Simulation summary

| Formula | Space group | Case | Functional | Remark | Result |
|---|---|---|---|---|---|
| AuRuTi4 | P4/mmm | +3.6% uniaxial strain along [001] | SCAN | - | density of states within about 0.2 eV of the Fermi level 0.531 states/eV per atom; uniaxial stress, positive in tension 4.267 GPa |
| AlBa4Ga3Mg4 | I4mm | +1.5% uniaxial strain along [110] | DFT (r2SCAN) | - | mean transverse strain -0.368 % |
| Al2BiLaO6 | P-3m1 | - | G0W0+BSE | - | reflectance at 589 nm 13.70 %; refractive index at 589 nm 2.175 |
| Se4SnTl2Zn | I-42m | - | hybrid DFT (HSE06) | - | electron effective mass 0.36 electron masses |
| AgTeS2 | Pmn21 | - | DFT (LDA) | doubtful: it includes the strain energy of another functional's geometry | formation energy -0.01 eV per atom |
| MgCdPb2O4 | Pmm2 | - | SevenNet-0+D3(BJ) (machine-learned potential) | doubtful: it relaxed to a cell whose proportions differ from the given one's by over 8% | shear modulus (Hill average) 14.02 GPa; Young's modulus (Hill average) 36.61 GPa; Poisson's ratio (Hill average) 0.306; longitudinal speed of sound in a polycrystal 2.565 km/s; transverse speed of sound in a polycrystal 1.356 km/s; elastic Debye temperature 176.4 K |
| Si2Sn3 | R3m | - | r2SCAN+rVV10 | - | calculated band gap 0.00 eV |
| Al2BrI | C2/m | - | r2SCAN-L | - | electron effective mass 0.57 electron masses |